GeO8Zn6 (Fm-3m) was studied in DFT (r2SCAN), where its mean atomic volume equals 10.2 Å^3/atom.
AlLiMgPt (F-43m) was studied in DFT (r2SCAN), where its width of the photon-energy range with indefinite permittivity equals 0.00 eV, its CIE 1976 a,b chroma equals 36, its L* colour parameter equals 91, its redness (a*) equals -6, its yellowness (b*) equals 36 and its lowest plasma energy ħω_p over all polarisations equals 7.64 eV.
Within hybrid DFT (HSE06), Ag5O4PTe (P4/nmm) is found to have a mean atomic volume of 16.9 Å^3/atom.
Within r2SCAN+rVV10, CsMgP (P4/nmm) is found to have a formation energy per atom of -0.81 eV/atom.
ordered Cs0.5Na0.5O (P63/mmc) was studied in DFT (r2SCAN) (remark: without LO-TO splitting), where its maximum zone-center phonon frequency (no LO-TO splitting) equals 817 cm⁻¹.
Within PBEsol with the coupling to phonons, fluorite-type PtGa2 (Fm-3m) is found to have a Sommerfeld coefficient of 4.40 mJ/(mol K²).
Within PBEsol, harmonic, GeHfIr (Pnma) (element: Ge) is found to have a 1D u_rms (Ge, 298 K, PBEsol) of 0.068 Å.
BKNa2P2 (P21/c) was studied in r2SCAN+rVV10, where its magnetic moment equals 0.00 μB/atom.
Within r2SCAN, from the optical spectrum, Na2RhSb (F-43m) is found to have an intraband plasma energy ħω_p of 5.17 eV.
Within a calculation of effective masses (r2SCAN on HSE06's structure, without spin-orbit coupling), Ruddlesden–Popper Ba3O7Sn2 is found to have an absolute VBM offset between spin channels of 0.00 eV.
Within DFT (r2SCAN), MoB2 (molybdenum diboride) (P63/mmc) is found to have a formation energy per atom of -0.34 eV/atom. When MoB2 (hexagonal, P6/mmm) is measured, the formation enthalpy is -96.2 kJ/mol, or -0.332 eV/atom (298 K).
Within DFT (r2SCAN), Nb4C3S (P-6m2) is found to have a formation energy per atom of -0.74 eV/atom.
NiSbZr (Pnma) was studied in DFT (r2SCAN), where its formation energy per atom equals -0.69 eV/atom.
Within DFT (r2SCAN), NaNdO6Ti2 (Pmn21) (remark: 4f moments left out) is found to have a magnetic moment of 0.00 μB/atom.
Within DFT (r2SCAN), Cu4LiTi (F-43m) is found to have a mean atomic volume of 13.0 Å^3/atom.
Al3Sb3Se2Zn2 (Imm2) was studied in hybrid DFT (HSE06), where its calculated minimum direct band gap equals 1.61 eV.
CaH4I2Si2 (C2/m) was studied in G₀W₀@r2SCAN (with r2SCAN's spin-orbit coupling added), where its calculated smallest direct gap from G0W0 with spin-orbit coupling equals 4.81 eV and its calculated offset of the smallest direct gap above the band gap in G0W0 with SOC equals 0.41 eV.
RbCaCl3 (rubidium calcium chloride) (R-3c) was studied in G0W0 with spin-orbit coupling, where its calculated energy gap equals 8.51 eV.
Within a constant relaxation time in r2SCAN, AuBiK2 (Cmcm) (temperature: 600, doping: 19) is found to have a Seebeck coefficient at 600 K and an electron concentration of 10¹⁹ cm⁻³ in the constant relaxation time approximation of -310 μV/K and a Seebeck coefficient at 600 K and a hole concentration of 10¹⁹ cm⁻³ in the constant relaxation time approximation of 539 μV/K.
Within DFT (r2SCAN), CdLiPt2 (Fm-3m) is found to have a frequency of the softest optical mode at the Brillouin-zone center of 102 cm⁻¹ and a highest zone-centre vibrational wavenumber excluding the longitudinal-optical (LO) shift of 354 cm⁻¹.
Ac2La4O6Te3 (Immm) was studied in DFT (r2SCAN), where its mean atomic volume equals 23.2 Å^3/atom.
vacancy-ordered double perovskite cesium zirconium iodide (element: Cs) was studied in r2SCAN+rVV10, harmonic, where its lowest optical phonon frequency ω_opt(Γ) in r2SCAN (< 0 if imaginary) equals 17 cm⁻¹, its largest vibrational wavenumber at the Brillouin-zone centre (r2SCAN, LO shift omitted) equals 183 cm⁻¹, its lowest r2SCAN vibrational frequency among modes that double the unit cell (negative for an imaginary mode) equals 19 cm⁻¹, its softest unstable phonon frequency calculated with the r2SCAN functional (negative, or 0 if there is none) equals 0 cm⁻¹, its highest lattice vibrational frequency from the r2SCAN meta-GGA equals 210 cm⁻¹ and its centre of gravity of the r²SCAN vibrational density of states equals 73 cm⁻¹.
B4TaTi2 (Pmm2) was studied in DFT (r2SCAN), where its r2SCAN electron-phonon resistivity at 300 K in the lowest-resistivity direction equals 8.42 μΩ-cm, its resistivity anisotropy ρ_max/ρ_min (r2SCAN) equals 1.51, its ρph(77 K) from Ziman's formula with r2SCAN equals 0.47 μΩ-cm, its phonon-limited (1/ρ)(dρ/dT) at T = 300 K from r2SCAN equals 0.514 % per K, its Drude scattering time τ at 300 K equals 29.3 fs and its plasma energy ħω_p (r2SCAN) equals 4.11 eV.
I6O6Tl4 (P-1) was studied in r2SCAN+rVV10, where its mean atomic volume equals 26.1 Å^3/atom.